DFT results

With DFT-LDA, we obtain for CsVMo₂O₈ [P3̄m1, trigonal] a net magnetization of 0.17 μB per atom.
Calculations on TaVO₄ [Cmmm, orthorhombic] with revPBE yield a net magnetization of 0.33 μB per atom.
With WC, we obtain for a nanosheet of VS₂ (on the lattice of TaS2) a net magnetization of 0.31 μB per atom.
Calculations on La₂CdMoO₆ [R3̄, rhombohedral] (-3% biaxial strain in the (0001) plane) with GGA-PBE yield a net magnetization of 0.20 μB per atom.
With GGA-PBEsol, we obtain for Fe₃In [Pm3̄m, cubic] (on the lattice of Pt3In) a net magnetization of 1.89 μB per atom.
With GGA-PBE, we obtain for Fe₄Co₃Mn [P4/mmm, tetragonal] a net magnetization of 2.07 μB per atom.
With SCAN, we obtain for Ba3IrMn2O9 [R3m] a net magnetization of 0.07 μB per atom.
With r2SCAN meta-GGA, we obtain for RuCoNi [C2/m, monoclinic] (+3% uniaxial strain along [010], other dimensions held) a net magnetization of 1.07 μB per atom.
With GGA-PBEsol, we obtain for CoNi₃Cu₂Sn₂ [Pm, monoclinic] (+1.6% biaxial strain in the (010) plane) a net magnetization of 0.06 μB per atom.
With GGA-PBE, we obtain for Lu₂Mn₅Zn₁₂ [R3̄m, rhombohedral] a net magnetization of 0.12 μB per atom.
Calculations on MnCoNi₂ [Pmmm, orthorhombic] with r2SCAN meta-GGA yield a net magnetization of 1.71 μB per atom.
Calculations on CoPdCu [P3̄m1, trigonal] (+1.5% biaxial strain in the (0001) plane) with LAK yield a net magnetization of 0.72 μB per atom.
Calculations on Cu₂NiS₃ [P6̄m2, hexagonal] (on the lattice of Cu2NiSe3) with GGA-PBE yield a net magnetization of 0.17 μB per atom.
Calculations on Mn₂Hg₂S₃Se [R3m, rhombohedral] with GGA-PBE (remark: not the ground state) yield a net magnetization of 1.25 μB per atom.
With DFT-LDA, we obtain for MoOS [F4̄3m, cubic] (+5.4% shear strain between [001] and [110]) a net magnetization of 0.66 μB per atom.
Calculations on CsKCrF₆ [F4̄3m, cubic] with PW91 yield a net magnetization of 0.22 μB per atom.